First-principles data

* Cu2HgTiS4 (I-42m): PET-OMAD-S (machine-learned potential) (remark: without LO-TO splitting) maximum zone-center phonon frequency (no LO-TO splitting) 412 cm^-1
* In2Al5As4Sb3 (R3m): N12 lowest optical phonon frequency at Γ (imaginary shown as negative) 26.33 cm^-1
* BN (Fmm2), +5.4% shear strain between [001] and [010]: rVV10 E_strain -0.262 meV per atom, τ_shear -0.164 GPa
* KBe4As3 (P4/mmm): PBEsol hole eff. mass (directional harmonic avg.) 0.250 m₀, Voigt–Reuss–Hill shear modulus 30.74 GPa, VRH Young's modulus 76.00 GPa, elastic stiffness constant C11 142.0 GPa, elastic stiffness constant C12 5.32 GPa